First-principles data

DFT-PBEsol gives TiMo2Cr in P4/mmm a B_0 of 226 GPa.
PET-OMat-S (machine-learned potential) predicts that Ta3Sc2Zn in P4/mmm has a B_0 of 113 GPa.
PET-OMAD-S (machine-learned potential) predicts that Al3NPAs in Imm2 has a B_0 of 100 GPa.
DFT-PBEsol gives CoNiAl5 in Cm a B_0 of 116 GPa.
MACE-MPA-0 (machine-learned potential) gives Ba2Au2Sn in Immm a B_0 of 38 GPa.
DFT-PBEsol predicts that Sr2TiO4 (strontium orthotitanate) in Pbam has a B_0 of 122 GPa.
DFT-PBEsol gives Cs2KCo3Se6 in C2/m a B_0 of 59 GPa.
PET-MAD-S 1.6+D3(BJ) (machine-learned potential) gives LiGaS2 (lithium thiogallate) in I-42d a B_0 of 49 GPa.
DFT-PBEsol predicts that GaAlPSb in P3m1 has a B_0 of 66 GPa.
DFT-PBEsol gives Y4NS3 in I4/mmm a B_0 of 109 GPa.
MACE-MPA-0 (machine-learned potential) gives Hf2Ti3Mn in R-3m a B_0 of 143 GPa.
SevenNet-l3i5 (machine-learned potential) predicts that Al3PAs2 in P3m1 has a B_0 of 71 GPa.
PET-MAD-S 1.6 (machine-learned potential) gives Mg2SnHg3Se3Te3 in Cm a B_0 of 33 GPa.
DFT-PBEsol gives ordered In0.5Ga0.25Al0.25Sb in R3m a B_0 of 47 GPa.
MACE-MPA-0 (machine-learned potential) gives VCo5 in Cmmm a B_0 of 215 GPa.
DFT-PBEsol gives CoCu4In in F-43m (remark: not the ground state) a B_0 of 147 GPa.
PET-MAD-S 1.6+D3(BJ) (machine-learned potential) gives ScClIBr in C2 a B_0 of 12 GPa.
MACE-MPA-0 (machine-learned potential) gives AgBi3O6 in P2/m a B_0 of 80 GPa.
PET-OMat-S (machine-learned potential) predicts that ZrAuAl in F-43m has a B_0 of 114 GPa.
DFT-PBEsol gives CdBe4S2Se3 in R3m a B_0 of 76 GPa.
DFT-PBEsol predicts that Mg6AlGe in P4/mmm has a B_0 of 48 GPa.
PBE0 predicts that ordered Cd0.4Zn0.6S0.8Se0.2 in I-4m2 has a B_0 of 67 GPa.
DFT-PBEsol predicts that ordered SrSe0.25Te0.25S0.5 in Cmmm has a B_0 of 45 GPa.
PET-OMAD-S (machine-learned potential) gives KScTe2 in P-3m1 a B_0 of 31 GPa.